DD-r2SCAN gives substitutional niobium on the gallium site in CuAu-I ordered In0.5Ga0.5As in #115 (M_tot = 1 μ_B at q = +1, M_tot = 2 μ_B at q = 0) (remark: such values missed their lab check) an Eem for electron capture at q = +1 (vertical, if radiative) of 0.14 eV, a vertical photoionization energy for electron emission from charge state 0 of 0.37 eV, an Eem for hole capture at q = 0 (vertical, if radiative) of 0.28 eV and a vertical optical transition energy for hole ionization at q = +1 of 0.51 eV.
transition-state theory on r2SCAN+rVV10 (no better than guessing on published processes) predicts that the initial uptake of Mo(CO)6 with no inhibitor on bare Pt(111) vs. a-SiO2 (4.1 OH/nm²) (under 10 Pa of precursor) (remark: this method missed its lab check on sticking probabilities; first steps on ideal surfaces, not a film's selectivity; one patch of a glass that a learned potential made; the slab has a lower form; this approach missed its lab check on selectivity; uptake on Pt(111) may be too high) has a log10[uptake rate on Pt(111) / uptake rate on SiO2] at 150 °C of 9.9, a log10[uptake rate on Pt(111) / uptake rate on SiO2] at 250 °C of 8.8 and a log10[uptake rate on Pt(111) / uptake rate on SiO2] at 350 °C of 8.1.
r2SCAN gives an In atom (neighbours O at 2.05, 2.09, 2.12, 2.18 and 2.19 Å; nearest metal In at 3.08 Å; 2.38 Å from the defect) at an O vacancy (charge +2; the missing O was bonded to 2 In, 1 Ga and 1 Zn; nearest metals In at 2.4 Å, In at 2.5 Å, Zn at 2.5 Å, Ga at 2.9 Å and Ga at 3.4 Å) in amorphous InGaZnO4 (cooled at 3 K/ps) (remark: such values missed their lab check, which had only other elements; a learned potential made the glass) a nuclear quadrupole interaction constant C_Q(¹¹⁵In) of 356 MHz and an asymmetry parameter of the nuclear quadrupole interaction of 0.69.
transition-state theory on optB88-vdW//r2SCAN+rVV10 predicts that the reaction SiCl4 → SiCl3* + Cl* (opening one of the surface's Si-Si bonds) on Si(100)-(2×1), with one Cl on each dimer atom (1.18 nm² cell, gas at 10 Pa) (remark: r2SCAN+rVV10 missed its lab check on sticking probabilities; the product can fall back, so it assumes a further step that takes 1 s) has a log10(net TOF / s⁻¹) at 150 °C, without competing reactions of -38.3, a log10(net TOF / s⁻¹) at 250 °C, without competing reactions of -30.9, a log10(net TOF / s⁻¹) at 350 °C, without competing reactions of -26.6 and a log10(net TOF / s⁻¹) at 450 °C, without competing reactions of -24.6.
rev-vdW-DF2 predicts that Cl substituting for one Ti atom at a depth of 4.2 Å in Al-terminated γ-TiAl(110) (hkl relative to the axes of the 4-atom unit cell) (remark: this method missed its lab check on pure metals) has a reaction energy for substituting Cl for Ti, consuming HCl(g) and yielding ½ H2(g) and Ti(s) of 1.98 eV.
scalar-relativistic LDA gives the K + Ti system (two neutral atoms in free space) (spin-polarized (unrestricted), lowest state found) (remark: unlike r2SCAN's) a net unpaired electron count at an internuclear distance of 0.25 Å of 1 and a net unpaired electron count at an internuclear distance of 0.3 Å of 1.
rev-vdW-DF2 gives one Sb atom on substrate-free monolayer 1H-TaS2 with an isolated O_S point defect in the top S sublayer (as adsorbed, bottom-side approach) (remark: the same calculation in r2SCAN+rVV10 missed its lab check) a z (mid-plane of the sheet = 0) of -3.04 Å.
ωB97M-V//ωB97X-D3(BJ) gives the gas-phase dissociative electron attachment e⁻ + SiMe3(NC4H8) → SiMe2(NC4H8)⁻ + CH3 (ligand: pyrrolidino) (remark: not checked against measurements) a thermodynamic threshold energy at 0 K of 3.03 eV.
scalar-relativistic PBE0 gives the Al + Si system (two neutral atoms in free space) (ΔE = E_pair − ΣE_atom, lowest electronic state identified) (remark: not checked against measurements) a V(r = 0.9 Å) of 72.20 eV, a V(r = 1 Å) of 49.31 eV, a V(r = 1.1 Å) of 34.60 eV, a V(r = 1.2 Å) of 24.56 eV, a V(r = 1.3 Å) of 17.23 eV and a V(r = 1.4 Å) of 11.57 eV.
r2SCAN+rVV10 gives tetragonal P42/nmc Hf0.5Zr0.5O2 co-doped with Y on 6.25% of cation sites and F on 3.12% of anion sites (zero pressure, one Hf15Zr15Y2O62F2 SQS) an average transverse effective charge Z*T of Y of 3.98 e, an average transverse effective charge Z*T of Hf of 5.26 e, an average transverse effective charge Z*T of Zr of 5.37 e, an average transverse effective charge Z*T of O of -2.65 e and an average transverse effective charge Z*T of F of -1.59 e.
RPBE + dilute-defect thermodynamics gives a silicon self-interstitial in tetragonal zirconium silicide Zr2Si in #140 (most stable open-site configuration found, dumbbells excluded) (remark: not checked against measurements) an apparent defect formation energy at 300 °C, stoichiometric composition of 3.73 eV, an Arrhenius formation energy at 300 °C in Si-rich material (0.2 at.% excess Si) of 2.19 eV and an Arrhenius formation energy at 300 °C in Zr-rich material (0.2 at.% excess Zr) of 5.85 eV.
rev-vdW-DF2 predicts that solid Ga(dmap)2Cl (P-1 molecular crystal with 2 formula units in the primitive unit cell) has a minimum intermolecular Ga–C distance of 4.34 Å.
LAK ΔSCF on r2SCAN geometries predicts that a Zn atom (with a share of the trapped electrons; neighbours O at 1.96, 1.99 and 2.08 Å; nearest metal Zn at 2.46 Å; 2.44 Å from the defect) at interstitial H (charge -1; as a hydroxyl; nearest metals Ga at 2.4 Å, Zn at 2.4 Å, Zn at 2.6 Å, Zn at 2.7 Å and Zn at 2.9 Å) in amorphous InGaZnO_x (In/Ga/Zn molar ratio 2/1/2) (remark: not checked against measurements; a learned potential made the glass; metals trap two of the electrons, and in HSE06 such forms are almost never as stable as charge +1; includes a lasting rearrangement of the glass; without the cell's charged background, about 0.2 eV higher per unit of positive charge) has a core-electron binding energy shift ΔCEBE of Zn 2p from the Zn mean in the defect-free film of 0.20 eV.
LDA on rescaled PBEsol geometries predicts that the (5 -1 1)-oriented surface of cubic titanium nitride TiN in #225 (unreconstructed vicinal with (100) terraces, next-to-lowest-energy edge termination in PBEsol with chemical potentials halfway between their limits, least coordinated site 3-coordinate Ti, 0.5 N missing per repeat compared with bulk and terraces) (remark: not checked against measurements) has a surface formation energy (chemical potentials midway between the pure elements' limits) of 2.7 J/m2.
ωB97M-V//r2SCAN+rVV10 gives N2H4 on the silanol-free α-quartz SiO2(0001) surface terminated by Si–O–Si bridges (coverage 0.70 × 10¹⁴ cm⁻², molecular state) (remark: not checked against measurements) an adsorption energy, negative when adsorption is favourable of -0.36 eV.
transition-state theory with Eckart tunneling on PW6B95-D3(BJ)//ωB97X-D3(BJ) gives the gas-phase ligand-exchange reaction In(CH3)3 + Si2H6 → InH(CH3)2 + CH3SiH2SiH3 (remark: not checked against measurements) a base-10 logarithm of the limiting high-pressure rate constant k∞ in cm³ molecule⁻¹ s⁻¹ at 100 °C of -31.2, a base-10 logarithm of the limiting high-pressure rate constant k∞ in cm³ molecule⁻¹ s⁻¹ at 200 °C of -27.8, a base-10 logarithm of the limiting high-pressure rate constant k∞ in cm³ molecule⁻¹ s⁻¹ at 300 °C of -25.5 and a base-10 logarithm of the limiting high-pressure rate constant k∞ in cm³ molecule⁻¹ s⁻¹ at 400 °C of -23.9.
transition-state theory on HSE06-D3(BJ)//r2SCAN+rVV10 predicts that the reaction O-H* + HfCl4 → O-HfCl3* + HCl at a full inhibitor layer of trimethoxy(propyl)silane (bound by Si(nPr)(OMe)3 + H* → SiC5H13O2* + CH4O; 2.3 per nm²), less one molecule per cell, on hydroxylated monoclinic ZrO2(-111), with 4.5 bridging OH per nm² (1.33 nm² cell, gas at 10 Pa) (remark: not checked against measurements; no saddle was found; the products lie above the transition state; with estimated vibrations) has a log10(net TOF / s⁻¹) at 150 °C, without competing reactions of 1.8, a log10(net TOF / s⁻¹) at 250 °C, without competing reactions of 4.0 and a log10(net TOF / s⁻¹) at 350 °C, without competing reactions of 4.1.
harmonic transition-state theory on optB88-vdW//rev-vdW-DF2 gives decomposition of surface-bound CH3C(C)C(CH)CH3 to CH3C(C)CCH3* and CH* on Ru/Si-terminated CsCl-type RuSi (110) (remark: the same calculation in rev-vdW-DF2 missed its lab check on barriers) a base-10 logarithm of the forward reaction rate constant in s⁻¹ at 200 °C of 0.3, a base-10 logarithm of the forward reaction rate constant in s⁻¹ at 300 °C of 2.7, a base-10 logarithm of the forward reaction rate constant in s⁻¹ at 400 °C of 4.3 and a log₁₀(k_−1/s⁻¹), reverse step, per site with θ = 1 for each reacting adsorbate, T = 300 °C of 4.1.
ωB97X-D3(BJ) gives gaseous Ni(O)H⁻ (triplet, anion of: hydridooxonickel) a Ni-O internuclear distance of 1.656 Å, a Ni-H internuclear distance of 1.626 Å and an angle between the Ni–H and Ni–O bonds of 180 °.
LAK with a full core hole on r2SCAN geometries gives an O atom (neighbours Zn at 1.93 Å (which has 4 O), In at 2.09 Å (4 O), In at 2.29 Å (5 O), Zn at 2.42 Å (5 O); 2.71 Å from the defect) at an O vacancy (charge +2; the missing O was bonded to 2 In and 1 Ga; nearest metals In at 2.2 Å, Ga at 2.7 Å, Zn at 2.7 Å, In at 2.7 Å and Zn at 3.0 Å) in amorphous InGaZnO_x (In/Ga/Zn molar ratio 2/1/1) (convolved with a 1 eV broadening function, energies calibrated on the observed peak of ZnO) (remark: such values missed their lab check; a learned potential made the glass) a leading-edge position of the O K-edge XAS at σ_abs = 0.25 Mb of 530.07 eV, a normalized first moment of the O K-edge XAS spectrum over 528–548 eV of 538.10 eV, an O K-edge NEXAFS peak position (1st of 7) of 530.3 eV, an absorption peak position E_peak at the O K edge (peak 2 of 7) of 532.2 eV, an energy of the 3rd of 7 absorption maxima at the oxygen K edge of 533.6 eV and an O K-edge NEXAFS peak position (4th of 7) of 535.6 eV.
PBE0-D3(BJ)//ωB97X-D3(BJ) gives the gas-phase dissociative electron attachment e⁻ + HfCl(OMe) → HfCl⁻ + OCH3 (remark: not checked against measurements; the spin-orbit correction may lower a closed shell slightly too much) a thermodynamic threshold energy at 0 K of 4.64 eV.
RPBE//rev-vdW-DF2 predicts that the reaction C2* → 2 C* on Si-terminated ZrSi2(021) (axes c < a < b) (remark: not checked against measurements) has a reaction energy for separately adsorbed reactants and products of -0.56 eV.
r2SCAN predicts that a Zn atom (bonded to 3 O; to 4 O without the defect; 1.63 Å from the defect) at an O vacancy (charge 0; the missing O was bonded to 2 In and 2 Zn; nearest metals Zn at 1.6 Å, Zn at 1.8 Å, In at 1.9 Å, In at 2.8 Å and Zn at 2.9 Å) in In-Zn-O in the amorphous phase (In:Zn at. ratio 1:3) (remark: such values missed their lab check; a learned potential made the glass) has a ⁶⁷Zn NMR quadrupolar coupling parameter C_Q of -11.9 MHz and an asymmetry parameter of the nuclear quadrupole interaction of 0.65.
PBEsol gives tetragonal (P42/nmc) ZrO2 with Zn on 3.12% of the cation sites and compensating vacancies on 1.56% of the O sites (clamped to the polar phase's (111) plane at -2% biaxial strain, in its own lowest orientation, one quasi-random Zr31ZnO63 cell) (remark: the same calculation in r2SCAN+rVV10 missed its lab check) an εr^S (static, mean) of 46.0, a clamped static out-of-plane κ for a fourfold axis about 55° to the film normal of 59.9, a lowest principal static κ at fixed strain of 20.2, an intermediate principal low-frequency dielectric constant at constant strain, ionic plus electronic of 42.0 and a largest principal static dielectric constant at fixed strain of 75.7.